1. Ni4ZrTi3 (space group I4/mmm): GGA-PBEsol formation energy -0.35 eV per atom
2. W2S3Se (space group P2/m, no. 10): rev-vdW-DF2 formation energy -0.86 eV per atom
3. MgCd2ZnS3Te (space group Pm): PET-MAD-S 1.6 (machine-learned potential) formation energy -0.97 eV per atom
4. Mo2RhNi (space group Pmmm, no. 47): r²SCAN formation energy -0.07 eV per atom
5. Cu3Ag4AuAl (space group Cm, no. 8): HSE06 formation energy -0.03 eV per atom
6. Cd2Hg2SeTe3 (space group P-4m2, no. 115): LDA formation energy -0.26 eV per atom
7. Ag3Sn (space group P6_3/mmc, no. 194): PET-MAD-S 1.6 (machine-learned potential) formation energy 0.03 eV per atom; vs lab value: Ag3Sn (Pmmn): formation enthalpy = -16.8 kJ/mol (298 K)
8. CaInAs (space group P4/nmm, no. 129): HSE06 (remark: doubtful: it includes the strain energy of another functional's geometry) formation energy -0.79 eV per atom
9. Ta2Nb3Ru (space group Cmmm, no. 65): r²SCAN formation energy -0.18 eV per atom
10. Ti2PtAgAl2 (space group P-6m2, no. 187): r2SCAN+SOC (remark: doubtful: it includes the strain energy of another functional's geometry) formation energy -0.57 eV per atom
11. TaPd (space group P4/mmm): LDA (remark: doubtful: it includes the strain energy of another functional's geometry) formation energy -0.32 eV per atom
12. Ca4Po3Te (space group Pm-3m): GAM formation energy -1.05 eV per atom